Calculated properties

G0W0@ωB97X-D3(BJ)//ωB97X-D3(BJ) gives gaseous MoHF4 (name: tetrafluorohydridomolybdenum) (remark: not checked against measurements) a binding energy of occupied level 7, counted from the highest, with levels of like energy grouped of 15.4 eV, a binding energy of occupied level 8, counted from the highest, with levels of like energy grouped of 15.9 eV, a binding energy of occupied level 9, counted from the highest, with levels of like energy grouped of 16.6 eV, a binding energy of occupied level 10, counted from the highest, with levels of like energy grouped of 17.2 eV, a binding energy of occupied level 11, counted from the highest, with levels of like energy grouped of 17.7 eV and a binding energy of occupied level 12, counted from the highest, with levels of like energy grouped of 17.8 eV.
G0W0@ωB97X-D3(BJ)//ωB97X-D3(BJ) gives gaseous SnCl2(OMe) (name: dichloro(methoxo)tin) (remark: not checked against measurements) a binding energy of occupied level 7, counted from the highest, with levels of like energy grouped of 12.3 eV, a binding energy of occupied level 8, counted from the highest, with levels of like energy grouped of 12.4 eV, a binding energy of occupied level 9, counted from the highest, with levels of like energy grouped of 12.7 eV, a binding energy of occupied level 10, counted from the highest, with levels of like energy grouped of 13.0 eV, a binding energy of occupied level 11, counted from the highest, with levels of like energy grouped of 13.5 eV and a binding energy of occupied level 12, counted from the highest, with levels of like energy grouped of 14.6 eV.
G0W0@ωB97X-D3(BJ)//ωB97X-D3(BJ) predicts that gaseous RuOF (name: fluorooxoruthenium) (remark: not checked against measurements; a ground state's spin is unsure) has a binding energy of occupied level 7, counted from the highest, with levels of like energy grouped of 15.2 eV, a binding energy of occupied level 8, counted from the highest, with levels of like energy grouped of 15.5 eV, a binding energy of occupied level 9, counted from the highest, with levels of like energy grouped of 16.4 eV, a binding energy of occupied level 10, counted from the highest, with levels of like energy grouped of 16.8 eV, a binding energy of occupied level 11, counted from the highest, with levels of like energy grouped of 29.5 eV and a binding energy of occupied level 12, counted from the highest, with levels of like energy grouped of 35.4 eV.
G0W0@ωB97X-D3(BJ)//ωB97X-D3(BJ) predicts that gaseous RhI4 (name: rhodium tetraiodide) (remark: not checked against measurements) has a binding energy of occupied level 7, counted from the highest, with levels of like energy grouped of 9.4 eV, a binding energy of occupied level 8, counted from the highest, with levels of like energy grouped of 9.4 eV, a binding energy of occupied level 9, counted from the highest, with levels of like energy grouped of 9.5 eV, a binding energy of occupied level 10, counted from the highest, with levels of like energy grouped of 10.3 eV, a binding energy of occupied level 11, counted from the highest, with levels of like energy grouped of 10.5 eV and a binding energy of occupied level 12, counted from the highest, with levels of like energy grouped of 10.6 eV.